## a-InGaZnO4 (cooling rate 270 K/ps), Zn atom (bonded to 4 O; 3.84 Å from the defect) at an O vacancy (charge 0; the missing O was bonded to 2 In, 1 Ga and 1 Zn; nearest metals Ga at 1.6 Å, In at 1.9 Å, Zn at 2.0 Å, In at 2.3 Å and In at 3.6 Å)
LAK on r2SCAN geometries results
remark: such values missed their lab check; a learned potential made the glass
⁶⁷Zn quadrupolar coupling constant C_Q: 24.6 MHz